Nitrogen in an interstitial position in monoclinic gallium oxide (total magnetic moment 1 μB for q = +4 and 0 μB for q = +3) was studied in r2SCAN (remark: the same atoms are lower as another defect; one charge would lose its carrier to a band; this method missed its lab check), where its trap level Et − Ev (4+/3+) equals -0.47 eV and its trap depth Ec − Et (4+/3+) equals 3.49 eV. Within r2SCAN with HSE06 band edges, phosphorus incorporated on the germanium sublattice in zinc-blende Ge0.5Si0.5 in F-43m, cubic (remark: not converged with the cell's size; this method missed its lab check) is found to have a trap level Et − Ev (+/0) of 1.03 eV and a trap depth Ec − Et (+/0) of 0.06 eV. Within DD-r2SCAN, Cd on Hf's site in monoclinic HfO2 in P21/c (net spin 1 μB at charge -1 and 0 μB at charge -2) (remark: one charge is never the lowest (negative U)) is found to have a trap level Et − Ev (-/2-) of 1.56 eV and a trap depth Ec − Et (-/2-) of 5.02 eV. Platinum incorporated on the zirconium sublattice in monoclinic zirconia in P21/c, monoclinic (lowest-energy configuration for each charge state) was studied in HSE06 (remark: not checked against measurements), where its trap level Et − Ev (+/0) equals 0.87 eV, its pressure coefficient of the energy separation from the VBM up to the (+1/0) level equals -10 meV/GPa and its pressure derivative of the (+1/0) level depth below the conduction-band minimum equals 6 meV/GPa. Within DD-RSH-CAM, molybdenum incorporated on the yttrium sublattice in cubic yttrium oxide in Ia-3, cubic (site 8a, first coordination shell 6 × O, average site–O distance 2.28 Å) (remark: less sure for a partly filled d or f shell; the carriers may be the host's own; a charge may not be stable; the host's gap may be too wide) is found to have a trap level Et − Ev (0/-) of 6.67 eV and a trap depth Ec − Et (0/-) of 0.41 eV. Within r2SCAN, a vacancy of O in ZrSiO4 in I41/amd (in its lowest form at each charge) (remark: not checked against measurements) is found to have a trap level Et − Ev (2+/0) of 2.47 eV, a pressure coefficient of the energy separation from the VBM up to the (+2/0) level of -17 meV/GPa and a pressure derivative of the (+2/0) level depth below the conduction-band minimum of 44 meV/GPa. Within rev-vdW-DF2, an adatom of Sn on free-standing monolayer 2H-WS2 (remark: such values missed their lab check) is found to have a trap level Et − Ev (2+/+) of -0.39 eV, a trap depth Ec − Et (2+/+) of 2.25 eV, a charge-state transition energy E(+2/+1) on the absolute vacuum scale of -6.32 eV, a trap level Et − Ev (+/0) of 0.76 eV, a trap depth Ec − Et (+/0) of 1.10 eV and a charge-state transition energy E(+1/0) on the absolute vacuum scale of -5.17 eV. N_O in amorphous In-Ga-Zn-O (In:Ga:Zn = 4:2:3) (original O-site coordination: 1 Zn + 3 In at 2.08, 2.11, 2.18 and 2.21 Å, respectively) was studied in HSE06 (remark: a learned potential made the glass; not checked against measurements, and a related check on crystals missed; one site in one model), where its trap level Et − Ev (+/-) equals 1.34 eV. Within r2SCAN+rVV10, single Al adatom on a freestanding 1T-ZrS2 monolayer (remark: a shallow level, mostly set by the cell's size; depends on the cell's size; such values missed their lab check) is found to have a trap level Et − Ev (+/0) of 1.32 eV, a trap depth Ec − Et (+/0) of 0.22 eV and a charge-state transition energy E(+1/0) on the absolute vacuum scale of -5.48 eV. W on Hf's site in HfZrO4 in Pc (net spin 2 μB at charge -2 and 1 μB at charge -3) was studied in HSE06 (remark: one charge is never the lowest (negative U)), where its trap level Et − Ev (2-/3-) equals 5.01 eV and its trap depth Ec − Et (2-/3-) equals 0.61 eV. Chlorine incorporated on the carbon sublattice paired with fluorine in an interstitial position in 4H-silicon carbide in P63mc, hexagonal (lowest-energy configuration for each charge state) was studied in r2SCAN (remark: not checked against measurements), where its trap level Et − Ev (+/0) equals 2.01 eV, its pressure coefficient of the energy separation from the VBM up to the (+1/0) level equals 4 meV/GPa and its pressure derivative of the (+1/0) level depth below the conduction-band minimum equals -2 meV/GPa. Mg_i in amorphous SiO2 (most stable site in each amorphous cell, cell-averaged) was studied in r2SCAN+rVV10 on r2SCAN geometries (remark: not checked against measurements; a learned potential made the glass), where its trap level Et − Ev (2+/0) equals 3.42 eV.